First-principles data

## hydroxylated (0001) surface of hexagonal La₂O₃ with 10.0 OH groups per nm², F atom (bonded to La of the surface; accepting 2 H bonds from O) of reacted ClF3 (split into ClF2 (on La) and F (on La)), coverage 0.83 × 10¹⁴ cm⁻²
r2SCAN on r2SCAN+rVV10 geometries results
remark: one of several forms of this termination; the surface is metastable, as it has a lower form; other products may be lower; a little less sure, as it converged slowly
Bader charge of F (with the core hole, counting its charge): -0.02 e
adsorbate's gain of Bader electrons with the core hole (which overstates the charge transfer): 0.14

## bixbyite Y₂O₃, Si-Ca pair (Si_{Y}–Ca_{Y}), C1-symmetric defect with net charge 0
HSE06 at r2SCAN's lattice results
mean distance from Si to 4 O neighbours (for the defect's Si): 1.683 Å

## aqueous conversion of [Zr(H3SiO4)2(OH)3(H2O)]⁻ (distorted octahedral, singlet, ligand bound by 2 O, protonated at O ×6) to [Zr(H3SiO4)2(OH)3]⁻ (trigonal bipyramidal, singlet, ligand bound by 2 O, protonated at O ×6), balanced by liquid water; ligand, in any protonation state: silicate
PBE0-D3(BJ)/SMD//B3LYP-D4 with no outer waters results
remark: not checked against measurements
standard Gibbs energy change at 25 °C: -3.3 kJ/mol

## gaseous TaH2F3, name: trifluorodihydridotantalum
G0W0@ωB97X-D3(BJ)//ωB97X-D3(BJ) results
remark: not checked against measurements
binding energy of occupied level 1 (counted from the highest, with levels of like energy grouped): 12.0 eV
binding energy of occupied level 2 (counted from the highest, with levels of like energy grouped): 13.4 eV
binding energy of occupied level 3 (counted from the highest, with levels of like energy grouped): 15.5 eV
binding energy of occupied level 4 (counted from the highest, with levels of like energy grouped): 15.7 eV
binding energy of occupied level 5 (counted from the highest, with levels of like energy grouped): 16.2 eV
binding energy of occupied level 6 (counted from the highest, with levels of like energy grouped): 16.5 eV

## supported Nb_6 cluster on bare TiN(111), Ti-terminated, lowest-energy geometry found, no chemical reaction with the support
PBEsol results
remark: the same calculation in r2SCAN+rVV10 missed its lab check; a larger cell may hold a lower, longer shape; the program warned about an electronic state; the slab's magnetism may be an artefact
binding energy per atom against free atoms (positive if bound): 7.01 eV

## a Ga vacancy near the interface of SiO2 on the polar faces of GaN, 1.2 Å into the GaN from interface 2, the N face, (000-1), of GaN against SiO2, at a site bonded to 4 N
HISS results
remark: one site in one model; one charge is only metastable; includes a wider rearrangement of the stack; not converged with the cell's size; the same calculation in HSE06 missed its lab check
transition level above valence band of GaN (+4/+3): -0.23 eV

## α-quartz SiO2 (P3221), Os on Si's site, charge -1, spin 3/2, about C2 symmetry, nucleus: O with 2 Si at 1.61 Å, 4.44 Å from the atom with the most spin, mean of 2 alike
r2SCAN on HSE06 geometries results
quadrupole coupling eQVzz/h of ¹⁷O: -5.24 MHz
net spin on the atom (in its Voronoi cell): 0.002 electrons

## free-standing wurtzite (P6_3mc) GaN(0001) slab with 3 cation layers, 2×2 supercell, 3 OH⁻ adsorbed on the positive surface and as many H⁺ on the negative surface per 35 Å² cell
HSE06 on r2SCAN+rVV10 geometries results
remark: not checked against measurements
surface energy (mean of both faces, relative to the crystal and free H2O at 0 K): 0.28 J/m2
energy relative to the bulk wurtzite (P63mc) phase and free H2O at 0 K: 101.0 meV per cation

## the aqueous oxidation of the Al-As bond of AlCl2(H2O)-AsH2 (a cluster model of AlAs) by Br2, 3 further explicit waters, etchant at 1 mol/L, multistep oxidation
LC-ωPBE-D3(BJ)/SMD//B3LYP-D4 results
remark: this method missed its lab check; rough, as its top isn't a saddle; the metal has fewer neighbors than in many solids, so may react far more easily than its film; the metal may hold too few waters; ωB97M-V's barriers on metals are below measured ones
Gibbs energy barrier at 25 °C (largest rise from the reactants or any minimum reached first): 11.1 kJ/mol
log10 of the Eyring rate per bond in s⁻¹ (25 °C, 1 mol/L of etchant): 10.8

## first transition state in the aqueous cleavage of the Si-Si bond of SiH2(OH)-SiH3 (a cluster model of silicon) by HF with H3O⁺, 3 further explicit waters, etchant at 1 mol/L, its parts already together, associative path; at this point: Si-F forms and 3 H transfers
ωB97M-V/SMD//B3LYP-D4 results
Si-Si Wiberg bond order (bond to the leaving group): 0.97
intrinsic atomic orbital charge on the central Si: 0.84 e
intrinsic atomic orbital charge on the leaving Si: 0.36 e
Si-F Wiberg bond order (forming bond): 0.20

## C₂H₅* on Ru(0001) with C5H5 preadsorbed at 1.9 nm⁻², cell cross-section 1.59 nm^2
RPBE//rev-vdW-DF2 results
remark: the same calculation in rev-vdW-DF2 missed its lab check on clean surfaces; the clean surface's cell may differ in width
change in adsorption energy from the clean surface (positive if weaker): 0.34 eV

## zinc blende GaN with Mg on 6.25% of the cation sites and Mo on 2.08% of the cation sites, stress-free, one quasi-random Ga44Mg3MoN48 cell
PBEsol results
remark: not checked against measurements
energy relative to the wurtzite phase: 6.2 meV per formula unit

## HCOOH* dissociation to COOH* + H* on CO/Mo(110) with 10.7 CO species/nm², cell cross-section 1.12 nm^2
harmonic transition-state theory on RPBE//rev-vdW-DF2 results
remark: the barrier may be too high, as the path starts above the reactants' lowest state
log10 of the backward rate constant in s⁻¹ (300 °C, per site at unit coverages): 4.0

## CdSe:In (wurtzite, P6₃mc) with In replacing 1.39% of the Cd atoms (2.4×10²⁰ cm⁻³), periodic dopant array, charge state q = 0, cell fixed to the undoped r2SCAN+rVV10 lattice, no SOC
TASK on r2SCAN geometries results
remark: not checked against measurements
band velocity relative to the undoped band's (corrected for the array's band folding, at the Fermi surface): 0.89
spectral weight kept by the unfolded band (at the Fermi surface): 75 %
share of the band on In (at the Fermi surface): 12 %
share of the band on the replaced atom before doping (at the Fermi surface): 0.7 %

## Si₀.₅Ge₀.₅(100)-2×1:H (one per dimer atom) + O (0.8 per nm²), recoil ejection of SiHO from the surface, kick along the outward normal to the group SiHO as a whole with ligands that it shared with its neighbours, which has 1 Si-Si, 1 Si-Ge and 1 O-Si bonds to the surface and whose Si lies 1.38 Å below the highest atom, 1.22 nm² cell at 0 K
PBEsol on r2SCAN geometries results
remark: not checked against measurements
frozen-atom removal energy (to take neutral SiHO far away with every atom frozen): 7.24 eV

## amorphous In-Ga-Zn oxide (In:Ga:Zn = 1:4:1), Zn atom (bonded to 4 O; 3.71 Å from the defect) at an O vacancy (charge 0; the missing O was bonded to 1 In, 1 Ga and 1 Zn; nearest metals In at 2.3 Å, Zn at 2.3 Å, Ga at 2.6 Å, Ga at 2.6 Å and Zn at 3.2 Å)
LAK on r2SCAN geometries results
remark: such values missed their lab check; a learned potential made the glass; it may ionize in a larger cell; includes a lasting rearrangement of the glass; the sign means little, as η is near 1
quadrupole coupling C_Q of ⁶⁷Zn: 23.2 MHz

## SiO₂-covered Si₃N₄, Si dangling bond (backed by three N) with B in place of the Si (charge 0; 6.6 Å into the amorphous Si3N4 from the interface; nearest its centre are B at 0.0 Å, N at 1.5 Å and N at 1.5 Å) in a stack
PBEsol on HSE06 geometries results
remark: atoms' shifts narrowly missed their lab check; one small model of the interface
initial-state N 1s binding-energy shift caused by the defect (one atom 1.5 Å from the defect's centre, the 3rd highest in value of 3 sorts there): -0.03 eV
initial-state N 1s binding-energy shift caused by the defect (one atom 1.5 Å from the defect's centre, the 2nd highest in value of 3 sorts there): 0.07 eV
initial-state N 1s binding-energy shift caused by the defect (one atom 1.5 Å from the defect's centre, the highest in value of 3 sorts there): 0.23 eV
initial-state N 1s binding-energy shift caused by the defect (one atom 2.4 Å from the defect's centre): 0.03 eV
initial-state Si 2p binding-energy shift caused by the defect (one atom 2.6 Å from the defect's centre): -0.04 eV
initial-state Si 2p binding-energy shift caused by the defect (mean over 2 atoms 2.7 Å from the defect's centre, the lower in value of 2 sorts there): 0.07 eV

## monoclinic ZrO₂ (P2₁/c, No. 14), Nb-Ge pair (Nb_{Zr}–Ge_{Zr}), most stable configuration of each charge state
r2SCAN results
remark: not checked against measurements
relaxation volume (charge -1, Fermi level at the valence band top): 5.8 Å³
relaxation volume (charge -1, Fermi level at the conduction band bottom): 5.7 Å³
slope of the formation energy with tensile biaxial strain in the (001) plane (charge -1, Fermi level at the valence band top): -30 meV/%
slope of the formation energy with tensile strain under uniaxial stress along [100] (charge -1, Fermi level at the valence band top): -63 meV/%

## single Bi adatom at an A step (with a square microfacet) of Os(0001)
transition-state theory on RPBE with r2SCAN+rVV10's prefactor results
remark: the same calculation in r2SCAN+rVV10 missed its lab check on barriers
rate per path of hopping on the terrace (25 °C): 3.8e+09 s⁻¹
rate per path of hopping on the terrace (100 °C): 1.2e+10 s⁻¹
rate per path of hopping on the terrace (250 °C): 4.5e+10 s⁻¹

## the aqueous cleavage of the Si-N bond of Si(NH2)(OH)2-NHSiH3 (a cluster model of silicon nitride) by H2F3⁻, 3 further explicit waters, etchant at 1 mol/L, associative path
ωB97M-V/C-PCM//B3LYP-D4 results
remark: this method missed its lab check
Gibbs energy of the product complex relative to the separated reactants (25 °C): -66.0 kJ/mol

## a-In-Zn-O (cation ratio In:Zn = 1:1), In atom (with a share of the trapped electrons; neighbours O at 2.14, 2.15 and 2.20 Å; nearest metal Zn at 2.71 Å; 1.45 Å from the defect) at an O vacancy (charge 0; the missing O was bonded to 1 In and 3 Zn; nearest metals In at 1.5 Å, Zn at 1.9 Å, Zn at 2.2 Å, Zn at 2.9 Å and Zn at 3.3 Å)
HSE06 on r2SCAN geometries results
remark: such values missed their lab check, which had only other elements; a learned potential made the glass
quadrupole coupling C_Q of ¹¹⁵In: -306 MHz
field-gradient asymmetry η: 0.74

## amorphous SiOₓ with x = 1.5 (modelled as Si44O66), reaction Si-O + H2 → Si-H + H-O of one molecule with one Si-O bond, lowest found in a search over such bonds
r2SCAN on r2SCAN+rVV10 geometries results
remark: barely checked against measurements; the glass is a bond-switching model; probably about 0.2 eV too low, to judge by coupled cluster on molecules
transition-state energy (relative to the free gas and the empty glass): 1.91 eV

## surface reaction Ir(hfac)(CO)₂* -> Ir(CF₃C(O)CC(CF₃)O)(CO)₂* + H* over the (211) facet of Ir precovered with 2.2 Si per nm², 1.82 nm² cell, hfac: hexafluoroacetylacetonate
harmonic transition-state theory on RPBE//rev-vdW-DF2 results
remark: may be too fast, as any rise to the separated fragments isn't counted
log10 of the forward rate constant in s⁻¹ (200 °C): 3.9
log10 of the forward rate constant in s⁻¹ (300 °C): 5.7
log10 of the forward rate constant in s⁻¹ (400 °C): 6.9
log10 of the reaction probability per collision from the gas (300 °C): -6.9

## a bilayer of WSiGeN4 (N-Si-N-W-N-Ge-N from the bottom) on WSi2N4 in AbBcBbA CbBaBbC stacking, sites lettered from the bottom, anions in capitals, strained to a common lattice
optB86b-vdW results
remark: not checked against measurements
valence band maximum relative to the vacuum above: -5.748 eV
conduction band minimum relative to the vacuum above: -3.906 eV

## gas-phase dissociation SiCpF3 → SiCpF2 + F
CCSD(T)//ωB97X-D3(BJ) results
remark: not checked against measurements
bond dissociation energy at 0 K: 7.03 eV

## bare W(110), O atom (in C5H13O2Si; bonded to C and Si, and to W of the surface; one of 2 alike) of reacted Si(nPr)(OMe)3 (split into C5H13O2Si (on W) and CH3O (on W)), coverage 0.67 per nm²
r2SCAN+rVV10 results
remark: other products may be lower
bond length O-C: 1.43 Å
bond length O-Si: 1.74 Å
bond length O-W (to the surface): 2.18 Å
height above the adsorbate-free surface's top heavy atom: 2.3 Å

## wurtzite AlN (P6₃mc, No. 186), Zr-Sc pair (Zr_{Al}–Sc_{Al}), charge 0, spin 1/2, about C1 symmetry, nucleus: Al with 4 N at 1.84 to 1.91 Å, 5.35 Å from the atom with the most spin
HSE06 results
quadrupole coupling eQVzz/h of ²⁷Al: 3.07 MHz
field-gradient asymmetry η: 0.45
net spin on the atom (in its Voronoi cell): 0.005 electrons
net s spin on the atom (in its PAW sphere): 0.002 electrons
net p spin on the atom (in its PAW sphere): 0.001 electrons
net d spin on the atom (in its PAW sphere): 0.001 electrons

## amorphous In-Ga-Zn oxide (In:Ga:Zn = 2:2:1), O atom (of a hydroxyl; neighbours Ga at 1.93 Å (which has 4 O), Zn at 2.05 Å (4 O), In at 2.24 Å (6 O); H at 0.980 Å; 0.98 Å from the defect) at interstitial H (charge +1; as a hydroxyl; nearest metals Ga at 2.4 Å, Zn at 2.6 Å, In at 2.7 Å, Ga at 2.8 Å and In at 2.9 Å), 1 eV broadening, energy scale calibrated to ZnO's measured peak
LAK with a full core hole on r2SCAN geometries results
remark: not checked against measurements; a learned potential made the glass
peak cross-section of the O K-edge absorption (the only peak): 1.70 Mb

## the reaction Ru(CH3NC(CH3)NCH2)* → Ru* + CH3NC(CH3)NCH2* on Al/Ru-terminated RuAl(110)
harmonic transition-state theory on r2SCAN+rVV10//rev-vdW-DF2 results
remark: the same calculation in rev-vdW-DF2 missed its lab check on barriers; the saddle has no imaginary mode on a rigid slab; the slab's lower magnetic state isn't used
log10 of the forward rate constant in s⁻¹ (200 °C): 2.6
log10 of the forward rate constant in s⁻¹ (300 °C): 4.3
log10 of the forward rate constant in s⁻¹ (400 °C): 5.4
log10 of the backward rate constant in s⁻¹ (300 °C, per site at unit coverages): 5.0

## Si(100)-(2×1), with one NH2 and one H on each dimer, and every NH2 on the same side of the row, surface Si atom (bonded to N and 2 Si, and to O of the adsorbate; 1.6 Å below the adsorbate-free surface's top heavy atom) beside reacted N2O (split into N2 (with no bond to the surface) and O (on Si)), coverage 0.85 per nm²
r2SCAN+rVV10 results
remark: other products may be lower
bond length Si-N: 1.71 Å
bond length Si-Si: 2.35 Å
bond length Si-O (to the adsorbate): 1.66 Å

## zinc-blende GaAs, H-O pair (Hᵢ–O_{As}), total magnetization (μB): 1 for q = +1, 0 for q = 0, metastable minimum for q = 0
DD-r2SCAN results
remark: one charge is never the lowest (negative U); it has rearranged away from the named sites; one vibration describes it poorly; from an extrapolated curve; such barriers missed their lab check, and real ones can be far lower
classical capture barrier from the configuration-coordinate curves (hole capture at charge 0): 0.07 eV
Marcus capture barrier (hole capture at charge 0): 0.01 eV

## diamond-cubic Ge (Fd-3m), vacancy of Ge next to interstitial F, at the measured lattice, charge -1, C1 but nearly Cs symmetry
HSE06 results
remark: the ground state's spin is unsure; another spin is lower in r2SCAN
bond length F-Ge (at the defect, 64-site cell, one k-point): 1.793 Å